DFT results

Formula, Space group, System, Method, Remark, Result
ordered Al0.25In0.25Ga0.5P0.75As0.25, Pm, "neutral As vacancy, 32-atom cell", r²SCAN, doubtful, cell spin magnetic moment 0.380 Bohr magnetons; largest local spin magnetic moment μ_spin 0.043 Bohr magnetons
TiSiC2, R3m, "B atom occupying a C lattice site (next to 1 Si and 3 Ti), 1 in 14", PBE, doubtful, cell spin magnetic moment 1 Bohr magnetons
ferroelectric lithium metatantalate, R3c, "neutral Li self-interstitial, 40-atom cell", r²SCAN+D3(BJ), doubtful, cell spin magnetic moment 0.000 Bohr magnetons; largest local spin magnetic moment μ_spin 0.000 Bohr magnetons
Li2ZrN2 (lithium zirconium nitride), P-3m1, "neutral N vacancy, 45-atom cell", PBE, doubtful, cell spin magnetic moment 0.313 Bohr magnetons; largest local spin magnetic moment μ_spin 0.019 Bohr magnetons
ordered Ge0.5Si0.5O2, I-4, "Al atom occupying a Si lattice site, under +2.25% of biaxial strain in the (001) plane, 1 in 4", LDA, -, cell spin magnetic moment 1 Bohr magnetons; largest local spin magnetic moment μ_spin 0.224 Bohr magnetons
AlN (aluminium nitride), -, "neutral Al self-interstitial, 48-atom cell", r²SCAN, -, cell spin magnetic moment 1 Bohr magnetons; largest local spin magnetic moment μ_spin 0.046 Bohr magnetons
α-trisilicon tetranitride, -, "neutral N vacancy (site 2 of 4), 28-atom cell", PBE, -, cell spin magnetic moment 1 Bohr magnetons; largest local spin magnetic moment μ_spin 0.050 Bohr magnetons
Al3SbP2, Cc, "neutral P vacancy (site 2 of 2), 36-atom cell", LDA, doubtful, cell spin magnetic moment 0.218 Bohr magnetons; largest local spin magnetic moment μ_spin 0.058 Bohr magnetons
CdZn2Se3, P3m1, "neutral Cd vacancy, 24-atom cell", r²SCAN, "doubtful: the moment doesn't fit the electron count, so bands are partly filled on this k-mesh", cell spin magnetic moment 0.778 Bohr magnetons; largest local spin magnetic moment μ_spin 0.078 Bohr magnetons
Mg3S2Se, P3m1, "P atom occupying a S lattice site (site 2 of 2), 1 in 8", PBEsol, -, cell spin magnetic moment 0.997 Bohr magnetons; largest local spin magnetic moment μ_spin 0.290 Bohr magnetons
ordered Zn0.5Cd0.5Ge0.5Si0.5O3, R3, "Al atom occupying a Si lattice site, 1 in 4", PBE+D3, -, cell spin magnetic moment 0.998 Bohr magnetons; largest local spin magnetic moment μ_spin 0.096 Bohr magnetons
GaSe, -, "neutral Se-on-Ga antisite in a sheet, 64-atom cell", PBE, -, cell spin magnetic moment 1 Bohr magnetons; largest local spin magnetic moment μ_spin 0.241 Bohr magnetons
RuCo3Si4, R3, "neutral Ru vacancy, 32-atom cell", PBEsol, -, cell spin magnetic moment 1.318 Bohr magnetons; largest local spin magnetic moment μ_spin 0.341 Bohr magnetons
GaN (gallium mononitride), -, "W atom occupying a Ga lattice site, under +0.75% of biaxial strain in the (0001) plane, 1 in 18", PBE, "doubtful: the moment doesn't fit the electron count, so bands are partly filled on this k-mesh", cell spin magnetic moment 1.969 Bohr magnetons; largest local spin magnetic moment μ_spin 0.733 Bohr magnetons
CdZn2O3, P3m1, "neutral Zn vacancy (site 3 of 4), 48-atom cell", PBEsol, "doubtful: the moment doesn't fit the electron count, so bands are partly filled on this k-mesh", cell spin magnetic moment 1.72 Bohr magnetons; largest local spin magnetic moment μ_spin 0.273 Bohr magnetons
ScInAl4N6, Cm, "Cd atom occupying an Al lattice site (site 2 of 2), 25% Cd", PBE, "doubtful: the moment doesn't fit the electron count, so bands are partly filled on this k-mesh", cell spin magnetic moment 0.684 Bohr magnetons; largest local spin magnetic moment μ_spin 0.117 Bohr magnetons